compound & symmetry & method & average volume per atom [Å3/atom] \\
\hline
InAlB2N4 & I-42m & GGA-PBEsol & 9 \\
MgLa2SiO6 & I4/m & r²SCAN & 11 \\